crystal, system, method, remark, result
clean Ge(001)-2x1, "reaction H2O(g) → OH* + H* (dissociative adsorption; OH goes to the Sn atom and H to the Ge atom) at neighbouring atoms of two dimers in one row (bare Ge and bare Sn), 2.56 nm² surface cell", r2SCAN+rVV10, this method missed its lab check on barriers, "energy barrier measured from the adsorbed state 0.88 eV; ETS relative to separated reactants 0.20 eV; Ea,rev 0.95 eV"
pristine (110) facet of rutile-phase SnO₂, "etch step *SnF + HF(g) → *SnF-F + H (on 1 O) (HF splitting its H-F bond; once the site has reacted with 1 HF), 1.29 nm² surface cell", RPBE//r2SCAN+rVV10, not checked against measurements; a barrierless path may exist; a higher saddle may lie on the way; sensitive to the slab's thickness, "activation energy Ea with respect to the adsorbed reactant state 0.76 eV; TS energy relative to isolated reactants 0.21 eV; Ea,rev 0.26 eV"
"β-Si₃N₄(0001) (NH₂: 6.0/nm², NH: 6.0/nm²)", "reaction B-N-H* + AlMe3 → B-N-AlMe2* + CH4 (next cycle's ligand exchange; following N-H* + BCl3 → N-BCl2* + HCl and then N-BCl2* + NH3 → N-BCl(NH2)* + HCl and then N-BCl(NH2)* + NH3 → N-B(NH2)2* + HCl; the grafted B is bonded to one NH of the surface), 1.50 nm² supercell", RPBE//r2SCAN+rVV10, r2SCAN+rVV10 missed its lab check on barriers, reaction barrier with respect to the adsorbed initial state 1.24 eV; TS energy relative to isolated reactants 0.72 eV; back-reaction barrier from the surface-bound products 1.58 eV
F-covered bixbyite In₂O₃(111) with 3.4 F atoms per nm², "ligand transfer F* + GaCl3 → Cl* + GaFCl2, which hands Cl to a top In atom (originally bonded to 3 O and 3 F), 1.78 nm² surface cell", rev-vdW-DF2//r2SCAN+rVV10, r2SCAN+rVV10 missed its lab check on barriers; a higher saddle may lie on the way; the reagent may bind far more strongly at the surface's O, energy barrier from the adsorbed state 1.32 eV
otherwise clean InAs(110), "reaction H* + H* → H2(g) (recombinative desorption) at two bonded surface atoms (In-H and As-H), 1.57 nm² cell", rev-vdW-DF2//r2SCAN+rVV10, r2SCAN+rVV10 missed its lab check on barriers, activation energy 1.24 eV; reverse barrier height with respect to the products in their adsorbed state 1.51 eV
"Si(111), with one F on each top Si atom", "etch step (*Si)SiF3 + Cl(g) → *Si• + SiClF3(g) (Cl• breaking the last Si-Si back bond; once the site has reacted with 2 F2), 1.15 nm² cell", rev-vdW-DF2//r2SCAN+rVV10, r2SCAN+rVV10 missed its lab check on barriers; an adsorbed atom starts beneath the surface; semilocal DFT tends to lower or remove radicals' barriers, energy barrier from the adsorbed state 0.05 eV
fluorinated rutile GeO₂(110) with 5.6 terminal and 5.6 bridging F per nm², "etch step *GeF2 + *O + HF(g) + H2O(g) → *GeF2-F + *O-H + H2O(g) (HF splitting its H-F bond over GeF2 and O, with H2O as the proton's relay), before the step the site Ge has bonds of 1.84, 1.84, 1.86 and 1.86 (to O) and 1.92 and 1.92 Å (to F), 1.07 nm² slab cell", rev-vdW-DF2//r2SCAN+rVV10, not checked against measurements; other bonds change too; sensitive to the slab's thickness; the products lie above the transition state; the saddle covers only part of the step, activation energy Ea with respect to the adsorbed reactant state 0.49 eV; TS energy relative to isolated reactants -0.32 eV; overall activation barrier including desorption (largest uphill energy difference from any state to a later one) 2.35 eV
α-cristobalite SiO₂(101) terminated by 4.9 non-geminal single silanol groups per nm², "reaction O-H* + Co(iPr-amd)2 → O-Co(iPr-amd)* + HiPr-amd (first ligand exchange; iPr-amd = N,N'-diisopropylacetamidinato), 1.63 nm² surface cell", rev-vdW-DF2//r2SCAN+rVV10, r2SCAN+rVV10 missed its lab check on barriers; a spin crossing wasn't calculated; its electronic state is in doubt, energy barrier measured from the adsorbed state 0.80 eV
otherwise clean GaAs(110), "reaction SH* → S* + H* (decomposition of an adsorbed fragment; the group's H moves to a surface As atom that is bonded to its site) at two bonded surface atoms (Ga-SH and As-H), 1.35 nm² cell", r2SCAN+rVV10, this method missed its lab check on barriers, "activation energy 1.92 eV; Ea,rev 0.67 eV"
"C(100)-(2×1):F diamond, singly F-terminated dimer atoms", "etch step (*C)2CF2 + H(g) → (*C)CHF2 + *C• (H• breaking the C-C back bond; once the site has reacted with 1 F2), 1.01 nm² surface cell", r2SCAN+rVV10, this method missed its lab check on barriers; semilocal DFT tends to lower or remove radicals' barriers, energy barrier from the adsorbed state 1.45 eV; transition state energy with respect to the separated reactants 1.40 eV; reverse reaction barrier 3.67 eV; max_(i<j) (Ej − Ei) along the reaction path 1.45 eV
bare wurtzite ZnO(10-10), "reaction AlCl3 → AlCl2* + Cl* (dissociative adsorption), 1.34 nm² supercell", HSE06-D3(BJ)//r2SCAN+rVV10, r2SCAN+rVV10 missed its lab check on barriers, "reaction barrier with respect to the adsorbed initial state 0.27 eV; TS energy relative to isolated reactants -3.60 eV; Ea,rev 0.21 eV"
GaF₃ in the amorphous phase, "ligand transfer F* + TiCl4 → Cl* + TiFCl3, which hands Cl to a top Ga atom (originally bonded to 5 F), 1.39 nm² surface cell", RPBE//r2SCAN+rVV10, r2SCAN+rVV10 missed its lab check on barriers; a higher saddle may lie on the way; a ligand has nearly transferred in the adsorbed state; a lower path may exist; one site of one small amorphous model; the barrier may be largely the molecule's release from another site; the saddle may be that of another motion, energy barrier from the adsorbed state -0.06 eV
(2×1)-reconstructed Si₀.₅Ge₀.₅(100) surface with each dimer atom terminated by one hydrogen atom, "etch step (*Ge)2(*SiH)Ge• + CCl4(g) → (*Ge)2(*SiH)GeCl + CCl3(g) (the dangling bond taking Cl from CCl4), 1.22 nm² surface cell", HSE06-D3(BJ)//r2SCAN+rVV10, this method missed its lab check on barriers; one random arrangement of the alloy; semilocal DFT tends to lower or remove radicals' barriers, activation energy Ea with respect to the adsorbed reactant state 0.10 eV; TS energy relative to isolated reactants -0.28 eV; energy barrier for the back reaction from the adsorbed product complex 0.96 eV; overall activation barrier including desorption (largest uphill energy difference from any state to a later one) 0.28 eV
pristine Ru(0001) surface, "reaction W(CO)5* → W(CO)4* + CO* (further dissociation; following W(CO)6 → W(CO)5* + CO*; the grafted W is bonded to four Ru of the surface), 1.01 nm² surface cell", RPBE//r2SCAN+rVV10, not checked against measurements; the saddle may be that of another motion, "Ea, largest rise from a local minimum to a saddle point 0.16 eV; activation energy of the reverse step, largest rise from a minimum to a saddle 0.16 eV"
"(101̄0) face of AlN, otherwise bare", "reaction B(C2H5)3(g) + NH2* → NH(B(C2H5)2)* + C2H6(g) (exchange with a surface group; the two bonds swap partners) at a surface Al atom, H* on a neighboring N, 1.23 nm² periodic cell", rev-vdW-DF2//r2SCAN+rVV10, not checked against measurements, reaction barrier with respect to the adsorbed initial state 1.86 eV; TS energy relative to isolated reactants 0.09 eV; back-reaction barrier from the surface-bound products 2.27 eV
LaF₃ (0001), "ligand transfer F* + TiCl4 → Cl* + TiFCl3, which hands Cl to a top La atom (originally bonded to 9 F; already with 2 Cl in place of as many F), 1.33 nm² surface cell", HSE06-D3(BJ)//r2SCAN+rVV10, r2SCAN+rVV10 missed its lab check on barriers; a higher saddle may lie on the way; other bonds change too, "energy barrier from the adsorbed state 0.26 eV; transition state energy with respect to the separated reactants -1.15 eV; energy barrier of the back reaction from the adsorbed products 0.67 eV; maximum energy climb along the path through desorption, from any state to a later one 1.48 eV"
amorphous Hf2Si2O5N2, "reaction Si-O + NH3 → Si-NH2 + H-O of one molecule with one Si-O bond, at the bond with the lowest transition state found", r2SCAN on r2SCAN+rVV10 geometries, "barely checked against measurements; a learned potential made the glass; probably about 0.2 eV too low, to judge by coupled cluster on molecules; the search is unsure in glasses with a metal; includes the molecule's move from another atom, where it may react more easily", activation barrier ΔE‡ referenced to the molecule's most stable precursor state at the bond 1.93 eV
amorphous Al2O3 with 7.2 OH per nm², "reaction O-H* + ZnEt2 → O-ZnEt* + C2H6 (first ligand exchange), 1.11 nm² cell", rev-vdW-DF2//r2SCAN+rVV10, r2SCAN+rVV10 missed its lab check on barriers; one patch of a glass that a learned potential made, "energy barrier measured from the adsorbed state 0.36 eV; ETS relative to separated reactants -0.47 eV; reverse barrier height with respect to the products in their adsorbed state 1.57 eV; overall barrier height, largest energy difference between any state and a later, higher one, counting desorption 0.36 eV"
β-ZrF₄(100) slab, "ligand transfer F* + Ga(NMe2)3 → NMe2* + GaF(NMe2)2, which hands NMe2 to a top Zr atom (originally bonded to 6 F), 1.54 nm² surface cell", r2SCAN+rVV10, this method missed its lab check on barriers; a lower path may exist, energy barrier from the adsorbed state 0.64 eV; transition state energy with respect to the separated reactants -1.33 eV; energy barrier of the back reaction from the adsorbed products 0.10 eV
adsorbate-free m-ZrO₂(1̄11), "ligand transfer O* + COF2 → O-COF* + F*, which hands F to a top Zr atom (originally bonded to 6 O), 1.33 nm² surface cell", RPBE//r2SCAN+rVV10, not checked against measurements; a higher saddle may lie on the way; a lower path may exist; the ligand ends on another atom; the saddle covers only a later part of the step, energy barrier from the adsorbed state 0.31 eV; transition state energy with respect to the separated reactants -0.42 eV
clean InN(10-10), "reaction N2H4(g) → NH2* + NH2* (dissociative adsorption; NH2 goes to the N atom and NH2 to the In atom) at two bonded surface atoms (bare In and bare N), 1.61 nm² cell", rev-vdW-DF2//r2SCAN+rVV10, r2SCAN+rVV10 missed its lab check on barriers; a higher saddle may lie on the way, "energy barrier measured from the adsorbed state 3.18 eV; ETS relative to separated reactants 1.44 eV; Ea,rev 3.42 eV"
glassy GeS₂, "reaction Ge-S + NH3 → Ge-NH2 + H-S of one molecule with one Ge-S bond, at a typical Ge–S–Ge linkage of 100°, breaking bond 2.22 Å, target Ge bonded to 4 S, leaving S to 2 Ge", rev-vdW-DF2 on r2SCAN+rVV10 geometries, "barely checked against measurements; a learned potential made the glass; other bonds change too; probably about 0.2 eV too low, to judge by coupled cluster on molecules; the highest of 2 saddles; includes the molecule's move from another atom, where it may react more easily", activation barrier ΔE‡ referenced to the molecule's most stable precursor state at the bond 1.11 eV
amorphous SiO₂ network averaging 1/6 OH group per Si atom (model stoichiometry Si₃₆O₇₅H₆), "reaction Si-OH + CH3OH → Si-OCH3 + H2O of one molecule with one Si-OH bond, bond with min. ETS among those tested", r2SCAN on r2SCAN+rVV10 geometries, "barely checked against measurements; the glass is a bond-switching model; probably about 0.2 eV too low, to judge by coupled cluster on molecules", activation barrier ΔE‡ referenced to the molecule's most stable precursor state at the bond 0.92 eV
a-InGaZnO₄ slab with a surface OH concentration of 6.9 per nm², "reaction O-H* + Sn(tBu)(NMe2)3 → O-Sn(tBu)(NMe2)2* + HNMe2 (first ligand exchange), 1.16 nm² supercell", rev-vdW-DF2//r2SCAN+rVV10, r2SCAN+rVV10 missed its lab check on barriers; a barrierless path may exist; one patch of a glass that a learned potential made, "reaction barrier with respect to the adsorbed initial state 0.39 eV; TS energy relative to isolated reactants -1.31 eV; back-reaction barrier from the surface-bound products 0.78 eV; largest energy rise from any state to any later state along the reaction coordinate, including product desorption 0.57 eV"
ZnF₂ (110), "ligand transfer F* + AlCl2(CH3) → Cl* + AlFCl(CH3), which hands Cl to a top Zn atom (originally bonded to 5 F), 1.65 nm² surface cell", rev-vdW-DF2//r2SCAN+rVV10, r2SCAN+rVV10 missed its lab check on barriers; no saddle was found, energy barrier from the adsorbed state 1.77 eV
amorphous hydrogenated silicon with 10 at.% hydrogen content (simulated as H₁₂Si₁₀₈), "reaction Si-Si + CH3OH → Si-OCH3 + H-Si of one molecule with one Si-Si bond, one typical site, d(Si–Si) = 2.38 Å, attacked Si bound to 4 Si, leaving Si to 4 Si, ∠(attacked–leaving–neighbor) = 96°, 110°, 131°", r2SCAN on r2SCAN+rVV10 geometries, "barely checked against measurements; a learned potential made the glass; other bonds change too; probably about 0.2 eV too low, to judge by coupled cluster on molecules; the highest of 2 saddles", activation barrier ΔE‡ referenced to the molecule's most stable precursor state at the bond 3.01 eV
clean (112̄0)-oriented GaN surface, "reaction Ge (adatom) + Ga (top layer) → Ge (top layer) + Ga (adatom) (an adatom's exchange into the top layer), 1.14 nm² surface cell", rev-vdW-DF2//r2SCAN+rVV10, not checked against measurements, "Ea, largest rise from a local minimum to a saddle point 1.11 eV; activation energy of the reverse step, largest rise from a minimum to a saddle 1.64 eV"
"Ge(110), with one F on each top Ge atom", "etch step (*Ge)(*GeF)2GeF + HCl(g) → (*Ge)(*GeF)GeClF + *GeHF (HCl breaking the Ge-Ge chain bond), 1.36 nm² cell", rev-vdW-DF2//r2SCAN+rVV10, r2SCAN+rVV10 missed its lab check on barriers, "activation energy Ea with respect to the adsorbed reactant state 1.59 eV; TS energy relative to isolated reactants 1.30 eV; Ea,rev 0.84 eV; effective activation energy Ea,eff (greatest rise from any state to any later state) 1.59 eV"
adsorbate-free GaP(110), "reaction SbH3(g) → SbH2* + H* (dissociative adsorption; SbH2 goes to the Ga atom and H to the P atom) at two bonded surface atoms (bare Ga and bare P), 1.25 nm² supercell", rev-vdW-DF2//r2SCAN+rVV10, r2SCAN+rVV10 missed its lab check on barriers, "reaction barrier with respect to the adsorbed initial state 0.98 eV; TS energy relative to isolated reactants 0.33 eV; Ea,rev 1.39 eV"
clean (110)-oriented GaAs surface, "reaction AsH3(g) → AsH2* + H* (dissociative adsorption; AsH2 goes to the Ga atom and H to the Sb atom) at two bonded surface atoms (bare Ga and bare Sb), 1.35 nm² surface cell", RPBE//r2SCAN+rVV10, r2SCAN+rVV10 missed its lab check on barriers, "energy barrier measured from the adsorbed state 1.04 eV; ETS relative to separated reactants 1.01 eV; Ea,rev 0.51 eV"
F-covered Re(0001) (3.8 F atoms per nm² on the terrace), "etch step *ReF4 + *F → ReF5(g) (the Re is an adatom, and takes F from the terrace), 1.05 nm² surface cell", RPBE//r2SCAN+rVV10, not checked against measurements, activation energy 1.16 eV; energy barrier of the back reaction from the adsorbed products -0.05 eV
"hydroxylated β-Ga2O3(010), with 5.8 terminal OH and 5.8 bridging OH per nm²", "reaction O-H* + ZnEt2 → O-ZnEt* + C2H6 (first ligand exchange), 1.37 nm² cell", r2SCAN+rVV10, this method missed its lab check on barriers, "reaction barrier with respect to the adsorbed initial state 0.36 eV; TS energy relative to isolated reactants -0.68 eV; back-reaction barrier from the surface-bound products 1.84 eV; largest energy rise from any state to any later state along the reaction coordinate, including product desorption 0.37 eV"